Crystal & Space group & Case & Theory & Remark & Result \\
\hline
Li$_{4}$O$_{5}$Se & No. 15 & (001) facet, Li-terminated, with O and Li beneath, from the bulk band edges & HSE06 & - & electron affinity 1.83 eV \\
Zr4N3 & C2/m & (100) surface, ending in 2 Zr over 2 N & r2SCAN & - & work function Φ 4.55 eV \\
CuSScSe$_{2}$Sr & No. 63 & zirconium-on-scandium substitution (Zr$_{\mathrm{Sc}}$) & HSE06 & further charges may be stable & (0/+1) level relative to the valence band maximum 1.35 eV; (0/+1) level's depth below the conduction band minimum 0.27 eV \\
In$_{2}$S$_{2}$Se$_{2}$Zn & No. 1 & selenium vacancy (V$_{\mathrm{Se}}$), lattice site 1a (0.92 0.86 0.27), growth environment most favourable for its incorporation & r²SCAN+rVV10 with HSE06 band edges & - & defect formation energy ΔH$_{D}$,q (q = +2, E$_{F}$ = E$_{V}$) 0.40 eV; defect formation energy ΔH$_{D}$,q (q = +1, E$_{F}$ = E$_{V}$) 1.31 eV; defect formation energy ΔH$_{D}$,q (q = 0, E$_{F}$ = E$_{V}$) 1.52 eV; defect formation energy ΔH$_{D}$,q (q = -1, E$_{F}$ = E$_{V}$) 3.81 eV; defect formation energy ΔH$_{D}$,q (q = -2, E$_{F}$ = E$_{V}$) 6.08 eV \\